When one HCl molecule in densified amorphous SiO2 (at one cell's lowest site, centred 2.9 Å from the nearest atom of the undisturbed glass, closest contact H to O 2.03 Å, at rest) is calculated with r2SCAN+rVV10 (remark: the glass is a bond-switching model; for the intact gas, which may also react with the glass), the Bader charge q_mol of the molecule is 0.00 e, the molecular bond length d is 1.289 Å, the max. atomic displ. (host atoms) is 0.13 Å and the glass-network distortion energy ΔE_dist is 0.04 eV.
We ran r2SCAN+rVV10 on one NO molecule in low-k organosilicate glass (SiCOH) with a 2:3 CH3:Si ratio (Si27C18O45H54 supercell) (saddle point at a single cell's diffusion bottleneck, whose center is 1.58 Å from the closest atom of the guest-free glass, closest contact d(O–H) = 2.47 Å) (remark: the glass is a bond-switching model; the search can miss sites where the gas takes an electron or reacts) and found that its Bader charge q_mol of the molecule is -0.02 e, its spin moment on the molecule normalized to the free-molecule value is 0.97, its molecular bond length d is 1.165 Å, its max. atomic displ. (host atoms) is 1.43 Å and its glass-network distortion energy ΔE_dist is 0.19 eV.
When one H2O molecule in organosilicate glass (SiCOH) with CH3/Si = 1 (Si22C22O33H66 model) (in one cell's bottleneck (nearest atom of the empty glass 1.9 Å from its center), at the TS, where the tightest contact is H···H at 1.97 Å) is calculated with r2SCAN+rVV10 (remark: the glass is a bond-switching model; a lower path may be missing), the Bader charge q_mol of the molecule is -0.02 e, the maximum bond length in the molecule is 0.969 Å, the max. atomic displ. (host atoms) is 0.79 Å and the glass-network distortion energy ΔE_dist is 0.11 eV.